ordered Si0.5Ge2.5N4 in R-3m
functional: SevenNet-l3i5 (machine-learned potential)
shear modulus (Hill average): 151.6 GPa
Young's modulus (Hill average): 373.0 GPa
elastic constant C11: 456.5 GPa
elastic constant C12: 136.1 GPa
elastic constant C13: 102.6 GPa
elastic constant C33: 479.6 GPa

Hf5CN4 in R-3m
functional: PET-MAD-S 1.6 (machine-learned potential)
shear modulus (Hill average): 142.5 GPa
Young's modulus (Hill average): 352.9 GPa
elastic constant C11: 405.9 GPa
elastic constant C12: 117.5 GPa
elastic constant C13: 152.4 GPa
elastic constant C33: 363.8 GPa